Calculated properties

[r²SCAN on HSE06 geometries] hexagonal La2O3, complex formed by a substitutional fluorine impurity at the oxygen site and a substitutional zirconium impurity at the lanthanum site, charge -1, spin 1/2, on the O site with 6 La at a mean 2.73 Å, about C1 symmetry, nucleus: La with 7 O at 2.30 to 2.92 Å, 3.68 Å from the atom with the most spin (remark: the cell is far too small for this state): site spin magnetisation (Voronoi-cell integration) = 0.087 electrons
[PBEsol on HSE06 geometries] sapphire (Al2O3), complex formed by a substitutional calcium impurity at the aluminum site and a substitutional silicon impurity at the aluminum site, charge +2, spin 1, about C1 symmetry, nucleus: O with 4 Al at 1.87 to 2.20 Å and 1 O at 2.15 Å, with the most spin: isotropic ¹⁷O HFCC = -16.3 MHz, ¹⁷O anisotropic HFCC A_aniso (A∥ = A_iso + 2A_aniso) = -34.1 MHz, CQ(¹⁷O) = -6.65 MHz, site spin magnetisation (Voronoi-cell integration) = 0.425 electrons
[HSE06] AlN, substitutional platinum impurity at the aluminum site, charge -2, spin 1/2, about C1 symmetry, nucleus: N with 4 Al at 1.88 to 1.91 Å, 3.21 Å from the atom with the most spin: ¹⁴N A-tensor eigenvalue of smallest magnitude = 5.75 MHz, ¹⁴N HFC principal value Aii (second largest in magnitude) = 5.78 MHz, largest-magnitude principal value of the ¹⁴N hyperfine tensor = 8.88 MHz, part of the ¹⁴N hyperfine constant a_iso due to core-electron spin polarization = -0.82 MHz
[r²SCAN+rVV10] α-cristobalite SiO2(101) with a single-silanol density of 4.9 nm⁻², reaction Al-O-H* + SiMe3(NMe2) → Al-O-SiMe3* + HNMe2 (next cycle's ligand exchange; following O-H* + AlMe3 → O-AlMe2* + CH4 and then O-AlMe2* + H2O → O-AlMe(OH)* + CH4 and then O-AlMe(OH)* + H2O → O-Al(OH)2* + CH4; the grafted Al is bonded to one O and one OH of the surface), computational cell spanning 1.63 nm^2 (remark: this method missed its lab check on barriers; a higher saddle may lie on the way; the barrier may be largely the molecule's release from another site; the saddle covers only a later part of the step; the saddle covers only part of the step; the starting surface has a lower form): backward activation energy from the adsorbed product complex = 1.05 eV
[rev-vdW-DF2] SiHI2 adsorbed on a silicon-terminated NbSi2(10-12) slab precovered with 9.1 chlorine atoms per nm², periodic surface cell of 1.53 square nanometres (remark: the surface itself rearranges; the layer rearranges into a higher form than its reference, and a lower one may exist; the layer has a lower arrangement that the search missed; the search may have missed a lower arrangement of the layer; may include a further rebuilding of the surface): shortest Si(adsorbate)–Si(surface) bond length = 2.40 Å, r_max(I–Si), adsorbate-internal bonds = 2.50 Å, intra-adsorbate Si–H bond length = 1.49 Å
[HISS] β-Ga2O3 in C2/m, #12, substitutional cobalt impurity at the gallium site, on Ga bonded to 6 O at 2.00 Å on average, magnetization 0 μB per cell at charge 0 and 1 μB per cell at charge -1, not the lowest-energy form at charge -1 (remark: the spin is unsure; a lower electronic state was found; such values missed their lab check): vertical emission energy for radiative capture of an electron by the defect in charge state 0 = 0.32 eV, vertical photoionization energy for electron emission from charge state -1 = 3.36 eV
[r²SCAN with half a core hole] amorphous In-Ga-Zn oxide (In:Ga:Zn = 2:1:2), O atom (neighbours Ga at 1.81 Å (which has 4 O), Zn at 2.01 Å (3 O), In at 2.43 Å (6 O), In at 2.51 Å (6 O); 3.15 Å from the defect) at an O vacancy (charge 0; the missing O was bonded to 3 In and 1 Zn; nearest metals In at 1.7 Å, Zn at 1.8 Å, In at 2.1 Å, In at 2.6 Å and Zn at 3.5 Å), 1 eV broadening, energy scale calibrated to ZnO's measured peak (remark: such values missed their lab check; a learned potential made the glass): leading-edge position of the O K-edge XAS at σ_abs = 0.25 Mb = 531.78 eV, E_centroid (O K-edge XAS, 528–548 eV) = 538.43 eV, O K-edge NEXAFS peak position (1st of 2) = 534.3 eV, O K-edge absorption peak energy (2nd of 2 peaks) = 539.0 eV
[optB88-vdW//rev-vdW-DF2] reaction SiH2F2* → SiHF2* + H* on Si-terminated ZrSi2(021) (axes c < a < b) (remark: the same calculation in rev-vdW-DF2 missed its lab check; DFT didn't follow the whole path): activation energy (Ea) relative to the adsorbed reactant state = 0.25 eV, TS energy vs. gas-phase reactant = -0.11 eV
[r²SCAN+rVV10 on r²SCAN geometries] an extra W atom in amorphous HfO2, charge +5, mean over cells (remark: not checked against measurements; a learned potential made the glass; a saddle is unconfirmed; a lower path may be missing): energy barrier to migrate 10 Å from the most stable site = 6.81 eV
[PBEsol] indium at the Σ7 (321)[-111] symmetric tilt grain boundary in fcc copper, areal solute density 1/0.96 nm⁻² (remark: only its sign in r2SCAN was checked against measurements): Rice-Wang change in cleavage work per impurity atom (negative when embrittling), impurity left in place on cleavage = -0.39 eV
[G0W0@ωB97X-D3(BJ)//ωB97X-D3(BJ)] gaseous Ru(C4H6)(CO), name: (butadiene)(carbonyl)ruthenium (remark: not checked against measurements): BE of occupied level 13 (levels counted from the highest, degeneracies grouped) = 17.9 eV, BE of occupied level 14 (levels counted from the highest, degeneracies grouped) = 20.7 eV, BE of occupied level 15 (levels counted from the highest, degeneracies grouped) = 22.8 eV, BE of occupied level 16 (levels counted from the highest, degeneracies grouped) = 25.6 eV, BE of occupied level 17 (levels counted from the highest, degeneracies grouped) = 33.5 eV
[r²SCAN-D4/SMD//B3LYP-D4] aqueous cleavage of the Si-O bond of Si(OH)2-O in the ring Si(OH)2O(SiH2O)3 (a cluster model of SiO2) by HF2⁻ with NH4⁺, 3 additional explicit water molecules, 1 M preassociated etchant, alternative associative pathway, not the lowest path found (remark: this method missed its lab check): ΔG‡(25 °C, largest rise from reactants or any earlier minimum) = 45.7 kJ/mol
[r²SCAN-D4//ωB97X-D3(BJ)] gas-phase dissociative electron attachment e⁻ + TeCl(OSiMe3) → TeCl + OSiMe3⁻ (remark: not checked against measurements): thermochemical threshold Eth(0 K) = -0.09 eV
[optB88-vdW//rev-vdW-DF2] (CH3)3CNH2 adsorbed on CO-precovered Mo(110) with 10.7 CO per nm², periodic surface cell of 1.12 square nanometres (remark: the same calculation in rev-vdW-DF2 missed its lab check on clean surfaces): adsorption energy, with more negative values meaning stronger binding = -0.51 eV
[PBEsol] cubic Ir in Fm-3m, #225, tungsten atoms randomly occupying iridium lattice sites, 2.9 for every 100 atomic sites of the perfect crystal: g(EF), electronic density of states per atom at the Fermi level = 0.87 states/(eV atom)
[RPBE on rescaled r²SCAN geometries] Ta2N in P-3m1, free-standing 0.65 nm diameter [0001] nanowire, 12 atoms per repeat, as Ta8N4, 300 K, current along the wire (remark: not checked against measurements; another spin state competes): ballistic Landauer conductance = 1.68 G₀, area-normalized ballistic conductance = 0.390 ×10¹⁵ S/m², ballistic conductance per unit area relative to bulk = 0.437, σ/σ_bulk in the constant relaxation time approximation with τ = τ_bulk = 0.0751, majority-spin fraction of the ballistic conductance = 70 %